CoSb2-type rhodium diphosphide | SevenNet-l3i5 (machine-learned potential) | E_form -0.7 eV per atom
TiS2 (space group P-3m1) | GFN1-xTB (tight binding) (remark: doubtful: it relaxed to a cell whose proportions differ from the given one's by over 8%) | electronic density of states near the Fermi level (within about 0.4 eV) 1.725 states/eV per atom